Calculated properties

- Hf₃GeN (Cmcm, orthorhombic): r²SCAN ΔEf -1.22 eV/atom
- Ni12Zn4B (Im-3m): r²SCAN ΔEf -0.14 eV/atom
- Mg₃Be₄Te₇ (C2, monoclinic): r²SCAN ΔEf -0.68 eV/atom
- Ca2MoTc2O12 (C2/c): r²SCAN ΔEf -2.20 eV/atom
- NaHf2SnB3 (P-3m1): r²SCAN ΔEf -0.73 eV/atom
- magnesium orthovanadate (Cmce, orthorhombic): r²SCAN ΔEf -2.84 eV/atom
- CsNi₂₀Sn₄Te₈ (Cmmm, orthorhombic): r²SCAN+rVV10 ΔEf -0.24 eV/atom
- BaSr₃Ti₄O₁₂ (P4/mmm, tetragonal): HSE ΔEf -3.26 eV/atom
- Y₇As₃Se₆ (P-31m, trigonal): r²SCAN ΔEf -2.05 eV/atom
- Na₆TlTe₂ (P3m1, trigonal): r²SCAN+rVV10 ΔEf -0.73 eV/atom
- FeCo₂Si₃ (P2₁2₁2₁, orthorhombic): r²SCAN ΔEf -0.41 eV/atom
- ScIrAl₂ (Fm-3m, cubic): r²SCAN+rVV10 ΔEf -0.76 eV/atom
- Li3Y5Te8 (R-3m): r²SCAN+rVV10 ΔEf -1.55 eV/atom
- Gd₂IrTe (P2₁/m, monoclinic): r²SCAN+rVV10 ΔEf -1.20 eV/atom
- Ag₂NiO₂ (R-3m, rhombohedral): r²SCAN+U ΔEf -0.58 eV/atom
- Ta5VS4 (Aem2): r²SCAN ΔEf -0.85 eV/atom
- Re₃Ni₂Ir (Pmma, orthorhombic): r²SCAN ΔEf -0.09 eV/atom
- YReCoSi₂ (P4/nmm, tetragonal): r²SCAN ΔEf -0.64 eV/atom
- In2GaAlSb4 (I-4): HSE ΔEf -0.24 eV/atom
- NaSr₄GdYAl(BO₃)₆ (P1, triclinic): r²SCAN ΔEf -3.09 eV/atom
- CoB (Cmcm): r²SCAN ΔEf -0.27 eV/atom
- T2-MgAl₂C₂ (P-3m1, trigonal): r²SCAN+rVV10 ΔEf -0.20 eV/atom
- Nb4Te3Br5 (P1): r²SCAN+D4 ΔEf -0.88 eV/atom
- Ba₃HfTi₂O₉ (P-3m1, trigonal): r²SCAN ΔEf -3.48 eV/atom
- CsPd₁₄AgBS₂ (P3, trigonal): r²SCAN ΔEf -0.22 eV/atom
- Sc₄Ge₂AsSe (R-3m, rhombohedral): r²SCAN ΔEf -1.26 eV/atom
- K₂Sr₈Te₉ (R-3m, rhombohedral): vdW-DF-cx ΔEf -1.63 eV/atom
- potassium cuprate(III) (Cmcm, orthorhombic): r²SCAN+U ΔEf -1.14 eV/atom
- Ag2MnTeO6 (P-31c): r²SCAN+U ΔEf -1.12 eV/atom
- CuAu7 (I4/mmm): r²SCAN ΔEf -0.01 eV/atom
- CuTiTeO6 (C2): r²SCAN ΔEf -1.65 eV/atom
- D024 ZrPt₃ (P6₃/mmc, hexagonal): r²SCAN ΔEf -1.12 eV/atom [experimental value: formation enthalpy = -552 kJ/mol, or -1.43 eV/atom (298 K)]